{"compound": "Pt4SSe4Te3", "space_group": "Cm", "system": "+3.6% biaxial strain parallel to (001), zero out-of-plane strain", "method": "vdW-DF-cx", "remark": "doubtful", "N(E) within ~0.4 eV of E_F [states/eV per atom]": 0.291}
{"compound": "AuScO2", "space_group": "P63/mmc", "system": "+3% biaxial strain parallel to (0001), zero out-of-plane strain", "method": "GLLB-SC", "harmonic mean of the directional hole effective masses [m_0]": 0.948}